Simulation summary

Q: What does SCAN+rVV10 give for the (100) surface of FrNa2AsS4 (I-42m) (14.4 Å film)?
A: The ionization energy is 5.76 eV.

Q: What does HSE06+D3(BJ) give for a Hg_Sb center in CdSb2Se4 (C2/m) (sublattice concentration 1/12)?
A: The calculated largest energy gap near the Fermi level is 0.778 eV and the calculated energy gap between occupied and unoccupied states is 0.000 eV.

Q: What does PET-MAD-S 1.6 (machine-learned potential) give for an As_Sn center (site 6 of 7) in Sn7Ge2Si5 (Imm2) (sublattice concentration 1/14)?
A: The ΔE_sub is 0.08 eV.

Q: What does r2SCAN+D3(BJ)-ATM give for the (100) surface of LaPdGe2Si (I4mm) (6.7 Å film)?
A: The surface energy per unit area is 1.10 J/m².